formula  space group  case  theory  lowest Γ-point phonon frequency excluding acoustic modes (imaginary reported as negative) [cm⁻¹]
L12 TaRh3  Pm-3m  +6.75% shear strain between [110] and [001]  DFT-PBEsol  99.78
Zn4SSeTe2  Cm  +3% uniaxial strain along [010], other dimensions held  DFT-r2SCAN  51.87
CaAgZnSi2  I-4m2  +1.5% biaxial strain in the (001) plane  DFT-PBEsol  78.48
HgF2  Pnma  +3% uniaxial strain along [100]  DFT-r2SCAN  38.05
PtNi4  I4/m  -4.5% uniaxial strain along [110]  DFT-PBEsol  159.3
Sc4PdNi2Cu  R-3m  +1% biaxial strain in the (10-10) plane, other dimensions held  DFT-r2SCAN  70.36
Ag3SO4F  P-43m  at 4 GPa  DFT-HSE06  32.01
Cs3RbNa2As2  P3m1  -  DFT-PBEsol  35.49
chalcopyrite CuInS2  I-42d  +2% biaxial strain in the (001) plane  PET-MAD-S 1.6 (machine-learned potential)  65.33
AgScGeS4  I-4  on the lattice of AgAlGeS4  DFT-HSE06  45.12
SeOF2  P2_1/m  -  HSE06+D3  43.93
Zn6SeSTe4  I222  -1.6% biaxial strain in the (010) plane  DFT-HSE06  49.51
KNaZn2P2  P4mm  -  PET-OMat-S (machine-learned potential)  98.98
Hf4PtAg  P4/mmm  -  DFT-PBEsol  62.46
Sc3AsS2Se4  Cm  +2.25% uniaxial strain along [010]  r2SCAN+D3(BJ)  61.54
LiAlS2  P-4m2  -  PET-OMAD-S (machine-learned potential)  132.2